Calculated properties

Compound  Space group  System  Theory  Remark  Result
TaNi2Si2  I4/mmm  on the lattice of HfNi2Si2  r2SCAN  -  ρab (phonon-limited, 300 K) 32.29 μΩ·cm; phonon-limited resistivity along the c axis at 300 K 23.44 μΩ·cm; λep 0.335; conduction-electron mean free path at 300 K 5.585 nm
TiTaAlC  P6₃mc  -  PBEsol  -  ρab (phonon-limited, 300 K) 14.13 μΩ·cm; phonon-limited resistivity along the c axis at 300 K 15.63 μΩ·cm; λep 0.187; conduction-electron mean free path at 300 K 13.52 nm
Ti₂CuAl₉  P3̄m1  -  r2SCAN  -  ρab (phonon-limited, 300 K) 13.78 μΩ·cm; phonon-limited resistivity along the c axis at 300 K 29.28 μΩ·cm; λep 0.403; conduction-electron mean free path at 300 K 8.153 nm
ZrPdGe₂  P4/nmm  in the ZrAuGe₂ lattice  r2SCAN  -  ρab (phonon-limited, 300 K) 49.15 μΩ·cm; phonon-limited resistivity along the c axis at 300 K 79.40 μΩ·cm; λep 0.533; conduction-electron mean free path at 300 K 3.819 nm
BaNi₂Cu₃  P6/mmm  -  r2SCAN  -  ρab (phonon-limited, 300 K) 18.86 μΩ·cm; phonon-limited resistivity along the c axis at 300 K 15.34 μΩ·cm; λep 0.242; conduction-electron mean free path at 300 K 9.647 nm
NbPt₂Zn₃  P4/mmm  -  r2SCAN  -  ρab (phonon-limited, 300 K) 9.930 μΩ·cm; phonon-limited resistivity along the c axis at 300 K 12.78 μΩ·cm; λep 0.222; conduction-electron mean free path at 300 K 18.24 nm
TiTaCu  P4/nmm  in the TiWCu lattice  PBEsol  -  ρab (phonon-limited, 300 K) 15.78 μΩ·cm; phonon-limited resistivity along the c axis at 300 K 48.30 μΩ·cm; λep 0.565; conduction-electron mean free path at 300 K 3.887 nm
ScMoC2  P63/mmc  -  PBEsol  doubtful  ρab (phonon-limited, 300 K) 82.03 μΩ·cm; phonon-limited resistivity along the c axis at 300 K 177.1 μΩ·cm; λep 2.451; conduction-electron mean free path at 300 K 1.293 nm
TiCoAl₅  P4/mmm  -  r2SCAN  -  ρab (phonon-limited, 300 K) 10.04 μΩ·cm; phonon-limited resistivity along the c axis at 300 K 13.89 μΩ·cm; λep 0.205; conduction-electron mean free path at 300 K 14.11 nm
MgSrAu2Zn2  P-3m1  -  r2SCAN  -  ρab (phonon-limited, 300 K) 8.510 μΩ·cm; λep 0.380; conduction-electron mean free path at 300 K 11.21 nm
Cu₃Ge (tricopper germanide)  I4/mmm  -  PBEsol  -  ρab (phonon-limited, 300 K) 6.517 μΩ·cm; phonon-limited resistivity along the c axis at 300 K 9.672 μΩ·cm; λep 0.290; conduction-electron mean free path at 300 K 13.40 nm
LuCd₂  P6/mmm  -  PBEsol  -  ρab (phonon-limited, 300 K) 18.32 μΩ·cm; phonon-limited resistivity along the c axis at 300 K 14.26 μΩ·cm; λep 0.446; conduction-electron mean free path at 300 K 6.981 nm
Ag₂NiAl₃  P4/mmm  in the Rh₂NiAl₃ lattice  PBEsol  -  ρab (phonon-limited, 300 K) 5.321 μΩ·cm; phonon-limited resistivity along the c axis at 300 K 5.871 μΩ·cm; λep 0.214; conduction-electron mean free path at 300 K 28.61 nm
Au₂In  I4/mmm  -  r2SCAN  -  ρab (phonon-limited, 300 K) 9.035 μΩ·cm; phonon-limited resistivity along the c axis at 300 K 8.808 μΩ·cm; λep 0.514; conduction-electron mean free path at 300 K 10.75 nm
Ti₃W₃Au₂  R32  -  PBEsol  doubtful  ρab (phonon-limited, 300 K) 155.6 μΩ·cm; phonon-limited resistivity along the c axis at 300 K 136.9 μΩ·cm; λep 1.119; conduction-electron mean free path at 300 K 1.239 nm
Sc₂Ge  P4/nmm  in the Ti₂Ge lattice  PBEsol  -  ρab (phonon-limited, 300 K) 37.91 μΩ·cm; phonon-limited resistivity along the c axis at 300 K 59.55 μΩ·cm; λep 0.371; conduction-electron mean free path at 300 K 5.085 nm
Mg₃Rh₂Cu  P4/mmm  -  r2SCAN  -  ρab (phonon-limited, 300 K) 7.669 μΩ·cm; phonon-limited resistivity along the c axis at 300 K 6.584 μΩ·cm; λep 0.191; conduction-electron mean free path at 300 K 19.20 nm
Zr₂SnN  R3m  in the Ti₂SnN lattice  PBEsol  -  ρab (phonon-limited, 300 K) 6.975 μΩ·cm; phonon-limited resistivity along the c axis at 300 K 25.39 μΩ·cm; λep 0.292; conduction-electron mean free path at 300 K 13.98 nm
Hf₂Al  P6₃/mmc  in the Nb₂Al lattice  r2SCAN  -  ρab (phonon-limited, 300 K) 48.80 μΩ·cm; phonon-limited resistivity along the c axis at 300 K 26.61 μΩ·cm; λep 0.683; conduction-electron mean free path at 300 K 3.154 nm
MgTaAu₂  P4/mmm  in the MgTaIr₂ lattice  PBEsol  -  ρab (phonon-limited, 300 K) 11.21 μΩ·cm; phonon-limited resistivity along the c axis at 300 K 18.74 μΩ·cm; λep 0.496; conduction-electron mean free path at 300 K 7.351 nm
TaHfMoRh  P4mm  -  r2SCAN  -  ρab (phonon-limited, 300 K) 15.17 μΩ·cm; phonon-limited resistivity along the c axis at 300 K 30.65 μΩ·cm; λep 0.223; conduction-electron mean free path at 300 K 14.82 nm
AlZr₂Ti  P4/mmm  in the MgZr₂Ti lattice  PBEsol  -  ρab (phonon-limited, 300 K) 65.59 μΩ·cm; phonon-limited resistivity along the c axis at 300 K 82.17 μΩ·cm; λep 0.981; conduction-electron mean free path at 300 K 2.026 nm
MoZnAl2  I4/mmm  -  PBEsol  doubtful  ρab (phonon-limited, 300 K) 14.48 μΩ·cm; phonon-limited resistivity along the c axis at 300 K 17.86 μΩ·cm; λep 0.079; conduction-electron mean free path at 300 K 42.49 nm
HfMoN₂  P6̄  -  r2SCAN  -  ρab (phonon-limited, 300 K) 44.80 μΩ·cm; phonon-limited resistivity along the c axis at 300 K 42.96 μΩ·cm; λep 0.224; conduction-electron mean free path at 300 K 9.181 nm
Ti4Si2CN  P-3m1  -  r2SCAN  -  ρab (phonon-limited, 300 K) 13.27 μΩ·cm; phonon-limited resistivity along the c axis at 300 K 31.22 μΩ·cm; λep 0.361; conduction-electron mean free path at 300 K 7.588 nm
ordered Ba₀.₂₅Sr₀.₇₅Al₂  P3m1  in the BaCa₃Al₈ lattice  PBEsol  -  ρab (phonon-limited, 300 K) 26.12 μΩ·cm; phonon-limited resistivity along the c axis at 300 K 38.34 μΩ·cm; λep 0.410; conduction-electron mean free path at 300 K 6.470 nm
Mg₃ZnAl₃Ge₂  P6̄2m  -  PBEsol  -  ρab (phonon-limited, 300 K) 23.06 μΩ·cm; phonon-limited resistivity along the c axis at 300 K 20.00 μΩ·cm; λep 0.431; conduction-electron mean free path at 300 K 8.559 nm
AgAl₄  P6̄m2  -  PBEsol  -  ρab (phonon-limited, 300 K) 6.797 μΩ·cm; phonon-limited resistivity along the c axis at 300 K 11.41 μΩ·cm; λep 0.474; conduction-electron mean free path at 300 K 11.82 nm
TiCuGe  P4/nmm  in the ZrCuGe lattice  r2SCAN  -  ρab (phonon-limited, 300 K) 26.91 μΩ·cm; phonon-limited resistivity along the c axis at 300 K 28.47 μΩ·cm; λep 0.323; conduction-electron mean free path at 300 K 5.722 nm
LaNiCuSi  P63mc  on the lattice of SrNiCuSi  r2SCAN  -  ρab (phonon-limited, 300 K) 38.07 μΩ·cm; phonon-limited resistivity along the c axis at 300 K 92.39 μΩ·cm; λep 0.836; conduction-electron mean free path at 300 K 3.199 nm
Pd5Mg  P-62m  on the lattice of Pd5Zn  PBEsol  -  ρab (phonon-limited, 300 K) 15.69 μΩ·cm; phonon-limited resistivity along the c axis at 300 K 23.35 μΩ·cm; λep 0.214; conduction-electron mean free path at 300 K 8.593 nm
La₂GaSe  R3̄m  -  r2SCAN  -  ρab (phonon-limited, 300 K) 74.00 μΩ·cm; phonon-limited resistivity along the c axis at 300 K 121.2 μΩ·cm; λep 0.523; conduction-electron mean free path at 300 K 3.445 nm